magnesium germanium diphosphide (MgGeP<sub>2</sub>) [I-42d, no. 122], at 4.5 GPa / DD-RSH-CAM / theoretical bandgap 1.94 eV [measured: MgGeP2 (sphalerite, F-43m) at ambient pressure: band gap = 2.0 eV]
Ag<sub>3</sub>AuHg<sub>2</sub>O<sub>8</sub> [P-1, no. 2] / optB88-vdW (remark: doubtful: it includes the strain energy of another functional's geometry) / ΔE<sub>f</sub> -0.49 eV per atom